[r2SCAN meta-GGA] La₂Bi₇O₁₄ (lanthanum bismuth oxide) in P1: electron effective mass = 5.00 electron masses
[r²SCAN+U] Bi₂FeTiO₆ (bismuth iron titanium oxide) in P2₁/c: electron effective mass = 0.99 electron masses
[r²SCAN+rVV10] Ag2PdBr4 in Cmce: electron effective mass = 2.00 electron masses
[r²SCAN+U+rVV10] CaAg₂MnBr₆ (calcium silver manganese bromide) in R-3: electron effective mass = 0.32 electron masses
[r²SCAN+rVV10] CCPS (CuCrP₂S₆) in P2₁/c: electron effective mass = 7.90 electron masses
[r2SCAN meta-GGA] cubic silver(I) oxide in Pn-3m: electron effective mass = 0.53 electron masses; vs expt.: electron mass 0.7 m_e
[r2SCAN meta-GGA] Ca₅NbN₅ (calcium niobium nitride) in Pbcm: electron effective mass = 0.45 electron masses
[r²SCAN+rVV10] Ba3ThS7 in Imm2: electron effective mass = 0.58 electron masses
[r2SCAN meta-GGA] Li2TlAlO4 in I-42m: electron effective mass = 0.36 electron masses
[r²SCAN+rVV10] C₁₁H₈N₂ in Cc: electron effective mass = 6.60 electron masses
[r²SCAN+rVV10] Tl₂PbNpS₄ (thallium lead neptunium sulfide) in P2/m: electron effective mass = 6.30 electron masses
[r²SCAN+rVV10] CsSrDyCl6 in P312: electron effective mass = 4.30 electron masses
[r2SCAN meta-GGA] ordered Na₁.₅Li₀.₅PbO₃ in C2/m: electron effective mass = 0.36 electron masses
[r²SCAN+rVV10] K₂PaS₃ (potassium protactinium sulfide) in C2/m: electron effective mass = 7.00 electron masses
[r²SCAN+U] CoMnCr₂O₆ (cobalt manganese chromium oxide) in R3: electron effective mass = 9.80 electron masses
[r²SCAN+U] MgNiFe₄O₈ (magnesium nickel iron oxide) in C2/m: electron effective mass = 2.50 electron masses